Calculated properties

| compound | symmetry | system | theory | remark | defect formation enthalpy ΔH_f [eV] |
|---|---|---|---|---|---|
| ZnAuY2 | P4/mmm, tetragonal | neutral Y antisite on the Zn site (Y_Zn), 32-atom cell, from the pure elements | HSE06 hybrid DFT | doubtful: it includes the strain energy of another functional's geometry | 2.4 |